Simulation summary

monoclinic HfO₂, sulfur–calcium complex (SO–CaHf), charge -1, spin 1/2, on the O site with 3 Hf at a mean 2.08 Å, about C1 symmetry, nucleus: Hf with 7 O at 2.05 to 2.25 Å and 1 S at 2.75 Å, 2.75 Å from the atom with the most spin
functional: PBEsol on HSE06 geometries
remark: this charge is never the stable one; the isotropic part lacks core polarization
isotropic hyperfine coupling constant of ¹⁷⁷Hf: -9.17 MHz
dipolar ¹⁷⁷Hf hyperfine coupling constant T (A∥ = a_iso + 2T): 0.23 MHz